In the lab, GaS (P63/mmc) shows a formation enthalpy of -194.1 kJ/mol (298 K). r2SCAN+rVV10 gives GaS (C2/m) a formation energy of -0.74 eV/atom. r2SCAN meta-GGA predicts that Sc2InS4 (Fd-3m) has a formation energy of -1.71 eV/atom.